Simulation summary

Within DFT-PBEsol, Ta replacing Ge in Sc5Ge3 (space group P63/mcm, hexagonal) (1 in 12) is found to have a substitution energy E_sub of 3.93 eV. Within DFT-HSE06, Se replacing C (site 2 of 2) in silver(I) dicyanamide (space group Pnma, orthorhombic) (1 in 16) (remark: doubtful: it includes the strain energy of another functional's geometry) is found to have a substitution energy E_sub of 2.40 eV. Mo replacing Cu in stannite-type CZGeS (1 in 10) was studied in DFT-HSE06 (remark: doubtful: it includes the strain energy of another functional's geometry), where its substitution energy E_sub equals 3.33 eV. Zr substituting for V (12-fold site) in V3Mo3B4 (space group C2) (1 in 9) was studied in DFT-PBEsol, where its substitution energy E_sub equals 1.52 eV. Au replacing Ag (next to 10 Ag) in Ag5Sc (space group P4/mmm, tetragonal) (1 in 20) was studied in r²SCAN+SOC (remark: doubtful: it includes the strain energy of another functional's geometry), where its substitution energy E_sub equals -0.21 eV. I replacing S (site 3 of 3) in Cd3S2Te (space group Fdd2, orthorhombic) (1 in 8) was studied in DFT-HSE06 (remark: doubtful: it includes the strain energy of another functional's geometry), where its substitution energy E_sub equals 1.40 eV. I replacing Te in ZnAg2GeTe4 (space group I-42m, tetragonal) (1 in 16) was studied in DFT-HSE06 (remark: doubtful: it includes the strain energy of another functional's geometry), where its substitution energy E_sub equals 0.29 eV. Within DFT-PBEsol, Mn replacing Y in thortveitite-type YDS (1 in 6) is found to have a substitution energy E_sub of 6.36 eV. Within DFT (LDA), Au replacing Cd (site 1 of 4) in Cd4Mg3S6Se (space group Cm, monoclinic) (1 in 8) (remark: doubtful: it includes the strain energy of another functional's geometry) is found to have a substitution energy E_sub of 2.40 eV. Within rVV10, Ga replacing Al in Heusler AlRu2Nb (1 in 8) (remark: doubtful: it includes the strain energy of another functional's geometry) is found to have a substitution energy E_sub of 0.71 eV. Nb replacing Cd in wurtz-stannite CdAg2SiS4 (1 in 4) was studied in SevenNet-0 (machine-learned potential), where its substitution energy E_sub equals 0.28 eV. Within r²SCAN+rVV10, Co replacing Pt (next to 6 Zn) in Zn5Pt5La2 (space group Pmmm, orthorhombic) (1 in 10) is found to have a substitution energy E_sub of 2.14 eV. Within r²SCAN+rVV10, Fe replacing In (site 4 of 4) in In2BAs3 (space group P3m1, trigonal) (1 in 16) is found to have a substitution energy E_sub of 0.96 eV. Within DFT-PBEsol, Hf replacing Ti in W7Ti (space group P4/mmm, tetragonal) (1 in 4) is found to have a substitution energy E_sub of 0.59 eV. Within MACE-MPA-0 (machine-learned potential), Fe replacing Ni (8-fold site) in Ni4Ti3 (space group R-3, rhombohedral) (1 in 16) is found to have a substitution energy E_sub of 0.13 eV. Within DFT-HSE06, Zn replacing Si in Nb5Si2P (space group Fmmm, orthorhombic) (1 in 8) is found to have a substitution energy E_sub of 1.28 eV. Ge replacing P (next to 2 Al and 2 B) in Al3GaB2P6 (space group C2, monoclinic) (1 in 18) was studied in r²SCAN+rVV10, where its substitution energy E_sub equals 1.78 eV. Rb substituting for Ba in Ba2SrGa (space group P4/mmm) (1 in 16) was studied in DFT-r2SCAN, where its substitution energy E_sub equals 0.94 eV. Ga replacing Al (site 1 of 3) in Al3NiPt2 (space group R3m, rhombohedral) (1 in 12) was studied in LAK (remark: doubtful: it includes the strain energy of another functional's geometry), where its substitution energy E_sub equals 0.51 eV. Ni replacing Li in ZrBa2Li2S5 (space group C2/m, monoclinic) (1 in 6) was studied in DFT-HSE06 (remark: doubtful: it includes the strain energy of another functional's geometry), where its substitution energy E_sub equals 1.40 eV. Within DFT-PBEsol, Ba replacing La (6-fold site) in RuLa3Te2 (space group I4/mmm, tetragonal) (1 in 15) is found to have a substitution energy E_sub of 0.38 eV. Within AM05, Bi replacing Ni in delta-Ni2Al3 (1 in 12) (remark: doubtful: it includes the strain energy of another functional's geometry) is found to have a substitution energy E_sub of 4.27 eV. Ir substituting for Bi in Ba2BiTaO6 (space group R-3) (1 in 4) was studied in DFT-HSE06, where its substitution energy E_sub equals 1.66 eV. Within DFT-PBEsol, Ca replacing Y (12-fold site) in Pt5Y2Si2 (space group P4/mmm, tetragonal) (1 in 8) is found to have a substitution energy E_sub of 1.19 eV. Within DFT-HSE06, vanadium replacing W (next to 5 S and 1 Te) in a sheet of ordered WS1.5Te0.5 (1 in 12) is found to have a substitution energy E_sub of -0.19 eV. W replacing Ti in Ti2CrGe2 (space group P4/mbm, tetragonal) (1 in 12) was studied in rev-vdW-DF2 (remark: doubtful: it includes the strain energy of another functional's geometry), where its substitution energy E_sub equals 1.96 eV. Pb replacing In in BiAu2In (space group Pmmn, orthorhombic) (1 in 8) was studied in DFT-PBEsol, where its substitution energy E_sub equals 0.38 eV. Pb replacing In (site 3 of 3) in ordered In0.5Al0.5P (space group Pm, monoclinic) (1 in 6) was studied in MACE-MPA-0 (machine-learned potential), where its substitution energy E_sub equals 1.40 eV. Cd substituting for Mg in Mg2Pd8Zn (space group Cmmm) (1 in 6) was studied in r²SCAN+SOC (remark: doubtful: it includes the strain energy of another functional's geometry), where its substitution energy E_sub equals 0.72 eV. As replacing Bi in anti-Ruddlesden–Popper Bi2Ca4O (1 in 10) was studied in DFT-PBEsol, where its substitution energy E_sub equals -0.56 eV. Al replacing Hg in HgCd2S2Se (space group Cmc21, orthorhombic) (1 in 6) was studied in PET-OMat-S (machine-learned potential), where its substitution energy E_sub equals -1.59 eV. Within DFT-PBEsol, Cu replacing Pd (site 3 of 4) in In2NiPd9 (space group P4/mmm, tetragonal) (1 in 18) is found to have a substitution energy E_sub of 0.24 eV.